With HSE06-D3(BJ)//r²SCAN+rVV10 with a CCSD(T) cluster correction, we obtain for the etch step (*O)3Si(CH3) + HF(g) + H2O(g) → (*O)2SiF(CH3) + *OH + H2O(g) (HF breaking the Si-O back bond, with H2O as the proton's relay) on a-SiO2 with 4.1 Si-CH3 groups/nm² (initial d(Si-O) = 1.61, 1.64, 1.66 Å and d(Si-C) = 1.84 Å at the reacting Si, 1.66 Å bond broken, cell area 1.45 nm²) (remark: not checked against measurements; one patch of a glass that a learned potential made; one site of one small amorphous model) a simultaneous adsorption energy of both reactant molecules (below zero when bound) of -0.98 eV.
With rev-vdW-DF2//r²SCAN+rVV10, we obtain for the etch step (*Si)2(*SiH)Si(OH) + H2O(g) + H2O(g) → (*Si)(*SiH)Si(OH)2 + *SiH + H2O(g) (H2O breaking the Si-Si back bond, with a second H2O as the proton's relay) on Si(100)-(2×1), with one OH and one H on each dimer, and every OH on the same side of the row (1.18 nm² cell) (remark: not checked against measurements) a joint adsorption energy of both molecules prior to reaction, with negative values for bound states of -1.28 eV, an overall reaction energy, separated reactants to separated products of -0.34 eV, an energy of reaction at the most favorable site found, from isolated reactants to desorbed products of -0.50 eV and an energy of reaction from the isolated reactants to the adsorbed products, without desorption of -0.83 eV.